Computed values

compound; space group; case; theory; remark; result
ordered inverse spinel Zn2SnO4; P4122; Pd_i center; r2SCAN with HSE06 band edges; "a lower state may be missing; an unsure finite-size correction; such peaks were too low in GaN"; vertical emission energy for radiative electron capture by the +3 state 0.79 eV
TaN; P-6m2; interstitial Ar, Ar takes a site of N and pushes that atom out, under 1 bar of Ar, if no compound forms; PBEsol on rescaled r2SCAN geometries; "not checked against measurements; the small cell strains the interstitial, raising its energy; a lower, broken-up form of the interstitial isn't counted"; "log10 of the equilibrium concentration of dissolved Ar in atoms per host atom at 100 °C -229.9; log10 of the equilibrium concentration of dissolved Ar in atoms per host atom at 400 °C -130.5; log10 of the equilibrium concentration of dissolved Ar in atoms per host atom at 800 °C -84.4"
4H-SiC; P63mc; interstitial chromium diffusion, path: the lowest for long-range travel within one plane, charge +1; hybrid DFT (HSE06); "a change of spin could lower the barrier; the supercell may bias an open shell's anisotropy; not checked against measurements"; "biaxial strain sensitivity of the activation energy for migration, (001) plane, tension positive 8 meV/%; min. dE_m/dε over orientations (uniaxial stress ∥ [100], tensile ε > 0) -43 meV/%; maximum strain derivative of the migration barrier over orientations, uniaxial stress along [100] (tensile strain positive) 38 meV/%"
reaction Al(C2H5)* + H* → Al* + C2H6* on Al/Cu-terminated η2-CuAl(001) (axes b < c < a); -; -; optB88-vdW//rev-vdW-DF2; "the same calculation in rev-vdW-DF2 missed its lab check; a lower minimum lies just before the saddle"; activation barrier from reactants adsorbed at infinite separation 1.38 eV
A-La2O3; -; vanadium substituting for lanthanum, μ_tot(q = +3) = 1 μB, μ_tot(q = +2) = 0 μB; HISS; such values missed their lab check; emission FWHM at 0 K for electron capture in charge state +3 0.48 eV
protonolysis reaction Sn(CH3)I3(g) + HI(g) → SnI4(g) + CH4(g); -; -; ωB97M-V//ωB97X-D3(BJ); -; "reaction enthalpy ΔH_r (298 K) -99.0 kJ mol⁻¹; reaction Gibbs free energy (T = 100 °C, p = 1 bar) -87.7 kJ mol⁻¹; reaction Gibbs free energy (T = 200 °C, p = 1 bar) -84.1 kJ mol⁻¹; reaction Gibbs free energy (T = 300 °C, p = 1 bar) -80.3 kJ mol⁻¹; reaction Gibbs free energy (T = 400 °C, p = 1 bar) -76.3 kJ mol⁻¹"
Ni(dmap)2 adsorbed on Al-terminated Ni2Al3(10-11); -; dmap: 1-dimethylamino-2-propoxide; detailed balance with unit sticking on rev-vdW-DF2; this method missed its lab check on binding energies; "log10 of the desorption rate constant in s⁻¹ at 200 °C -37.8; log10 of the desorption rate constant in s⁻¹ at 300 °C -28.0; log10 of the desorption rate constant in s⁻¹ at 400 °C -21.1"
6L MoS2 stack with AbA BcB AbA CaC AbA BcB stacking; -; atomic planes listed from the bottom, A/B/C for anions and a/b/c for cations; DFT (LDA); not checked against measurements; "absolute VBM position (referenced to the vacuum above) -5.474 eV; conduction band minimum relative to the top vacuum level -4.711 eV"
P21/c monoclinic phase of Hf0.5Zr0.5O2 with Y dopants on 3.12% of cation sites and P co-dopants on 3.12%; -; fully relaxed, single Hf15Zr15YPO64 SQS; r2SCAN+rVV10; -; "mean atomic charge of Y from Bader analysis 2.24 e; mean atomic charge of Hf from Bader analysis 2.72 e; mean atomic charge of Zr from Bader analysis 2.68 e; mean atomic charge of P from Bader analysis 3.85 e; mean atomic charge of O from Bader analysis -1.36 e"
cubic BN; -; Mn_B center, charge +1, spin 1/2, about D2d symmetry, nucleus: N with 3 B at 1.55 to 1.57 Å and 1 Mn at 1.75 Å, 1.75 Å from the atom with the most spin, mean of 4 alike; r2SCAN on HSE06 geometries; in a test radical the isotropic part was over 25% off the all-electron value; "¹⁴N Fermi contact hyperfine constant -3.33 MHz; nitrogen-14 anisotropic hyperfine parameter (A∥ − a)/2 -1.28 MHz"
ligand exchange Sn(N(CH3)2)4 + Al(CH3)3 → Sn(N(CH3)2)3(CH3) + Al(N(CH3)2)(CH3)2 in the gas phase; -; -; ωB97M-V//ωB97X-D3(BJ); not checked against measurements; Δ‡H at 298 K (singlet PES, referenced to separated reactants) -62.1 kJ mol⁻¹
α-Al2O3; R-3c; Ca on Al's site next to interstitial H, charge -1, spin 1/2, about C1 symmetry, nucleus: Al with 6 O at 1.84 to 1.98 Å and 1 H at 1.91 Å, 1.91 Å from the atom with the most spin; hybrid DFT (HSE06); this charge is never the stable one; "quadrupole coupling constant C_Q(²⁷Al) -3.54 MHz; η_Q 0.51; N↑ − N↓ in the atom's Voronoi cell 0.004 electrons; s-orbital spin population in the atom's PAW sphere -0.003 electrons; atomic d spin population ρ_d (PAW sphere) 0.006 electrons"
near-interface indium vacancy at the Al2O3/In0.5Ga0.5As(001) interface with cation termination; -; 6.4 Å into the In0.5Ga0.5As from interface 2, the lower cation-terminated (001) face of In0.5Ga0.5As against Al2O3, at a site bonded to 4 As, Fermi level at the VBM of In0.5Ga0.5As, against tetragonal In; DFT (r2SCAN); "one site in one model; not checked against measurements"; "defect formation energy in charge state -1 3.56 eV; defect formation energy in charge state -2 3.71 eV; defect formation energy in charge state -3 4.24 eV"
luzonite-type Ga0.75Al0.25As; -; Fe_Al center, alloy with an ordered atomic arrangement; r2SCAN with HSE06 band edges; "such peaks were too low in GaN; this method missed its lab check on levels"; vertical emission energy for radiative electron capture by the 0 state 0.77 eV
single interstitial Co atom in a-Hf2Si2O5N2; -; lowest-energy site per supercell, averaged over supercells; HSE06 on r2SCAN geometries; "not checked against measurements; a learned potential made the glass"; "(2+/+) CTL above the VBM 2.68 eV; (+/0) CTL above the VBM 3.12 eV; (0/-) CTL above the VBM 3.39 eV"
CH2CH2OH coadsorbed with acac on Mo(110) (acac preadsorbed at 2.3 nm⁻²); -; 1.75 nm² cell, acac: acetylacetonate; rev-vdW-DF2; "this method missed its lab check on clean surfaces; the layer has a lower arrangement that the search missed; the clean surface was searched harder than the layer; the clean surface's cell may differ in width"; change in adsorption energy relative to the clean surface (positive = weaker binding) 0.38 eV